the gas-phase ion-pair formation e⁻ + P(iPr)Cl2 → PCl2⁻ + iPr⁺ + e⁻ was studied in PBE0-D3(BJ)//ωB97X-D3(BJ) (remark: not checked against measurements), where its thermochemical threshold at 0 K equals 8.56 eV.

Within ωB97M-V//ωB97X-D3(BJ), dissociative attachment (e + MnF → Mn + F⁻, gas phase) (remark: not checked against measurements) is found to have a thermochemical threshold at 0 K of 1.07 eV.

the electron-impact fragmentation of SiCl$_{2}$I gas into the cation SiCl$_{2}$⁺ and the atomic anion I⁻ was studied in CCSD(T)//ωB97X-D3(BJ) (remark: not checked against measurements), where its thermochemical threshold at 0 K equals 7.98 eV.

Within B2GP-PLYP-D3(BJ)//ωB97X-D3(BJ), the gas-phase dissociative ionization e⁻ + B(tBu)Cl2 → B(tBu)Cl + Cl⁺ + 2 e⁻ (remark: not checked against measurements) is found to have a thermochemical threshold at 0 K of 18.04 eV.

the gas-phase dissociative electron attachment e⁻ + SiFI2 → SiI2 + F⁻ was studied in PBE0-D3(BJ)//ωB97X-D3(BJ) (remark: not checked against measurements), where its thermochemical threshold at 0 K equals 1.46 eV.

the gas-phase dissociative electron attachment e⁻ + GeH(NMe2) → Ge(NMe2)⁻ + H was studied in CCSD(T)//ωB97X-D3(BJ) (remark: not checked against measurements; a ground state's spin is unsure), where its thermochemical threshold at 0 K equals 2.65 eV.

the gas-phase EI fragmentation pathway W(OH)4 + e⁻ → [W(OH)3]⁺ + OH + 2e⁻ was studied in CCSD(T)//ωB97X-D3(BJ) (remark: not checked against measurements), where its thermochemical threshold at 0 K equals 10.72 eV.

Within r2SCAN-D4//ωB97X-D3(BJ), the gas-phase dissociative ionization e⁻ + SnCp2 → SnCp + Cp⁺ + 2 e⁻ (remark: not checked against measurements) is found to have a thermochemical threshold at 0 K of 10.81 eV.

Within PBE0-D3(BJ)//ωB97X-D3(BJ), the gas-phase dissociative ionization e⁻ + SnMe3(SMe) → SnMe2(SMe) + CH3⁺ + 2 e⁻ (remark: not checked against measurements) is found to have a thermochemical threshold at 0 K of 12.77 eV.

Within PBE0-D3(BJ)//ωB97X-D3(BJ), the gas-phase dissociative ionization e⁻ + Rh(C4H6) → Rh⁺ + 1,3-C4H6 + 2 e⁻ (ligand: butadiene) (remark: not checked against measurements; an atom's spin-orbit lowering may be too small) is found to have a thermochemical threshold at 0 K of 9.56 eV.

the formation of the C$_{6}$H$_{6}$⁺/W(CO)$_{2}$⁻ ion pair in electron collisions with free W(C$_{6}$H$_{6}$)(CO)$_{2}$ molecules was studied in PBE0-D3(BJ)//ωB97X-D3(BJ) (remark: not checked against measurements), where its thermochemical threshold at 0 K equals 10.96 eV.

the gas-phase dissociative ionization e⁻ + InHEt2 → InHEt⁺ + C2H5 + 2 e⁻ was studied in CCSD(T)//ωB97X-D3(BJ) (remark: not checked against measurements), where its thermochemical threshold at 0 K equals 8.64 eV.

the gas-phase dissociative ionization e⁻ + TaOF3 → TaOF2 + F⁺ + 2 e⁻ was studied in CCSD(T)//ωB97X-D3(BJ) (remark: not checked against measurements), where its thermochemical threshold at 0 K equals 23.85 eV.

Within CCSD(T)//ωB97X-D3(BJ), the gas-phase dissociative ionization e⁻ + NbCl3 → NbCl2 + Cl⁺ + 2 e⁻ (remark: not checked against measurements) is found to have a thermochemical threshold at 0 K of 17.15 eV.

the gas-phase DI channel e⁻ + PtBr(CO) → 2e⁻ + Pt(CO)⁺ + Br was studied in PBE0-D3(BJ)//ωB97X-D3(BJ) (remark: not checked against measurements), where its thermochemical threshold at 0 K equals 11.90 eV.

the gas-phase dissociative ionization e⁻ + Sn(NHMe)(NEtMe) → Sn(NHMe)⁺ + NEtMe + 2 e⁻ was studied in ωB97M-V//ωB97X-D3(BJ) (remark: not checked against measurements), where its thermochemical threshold at 0 K equals 9.05 eV.